Calculated properties

1. Zn2SiO5 (Cm): HSE06 theoretical largest E_g near the Fermi energy 4.160 eV, theoretical HOMO-LUMO energy gap ΔE_HL 4.160 eV